[BEEF-vdW] (110) MgTiCuIn surface in #99, 6.4 Å thick film: density of states within about 0.2 eV of the Fermi level = 0.981 states/eV per atom
[r²SCAN] NbSn2S4Se2 in #12, sheet, 1L nanosheet: density of states within about 0.2 eV of the Fermi level = 0.214 states/eV per atom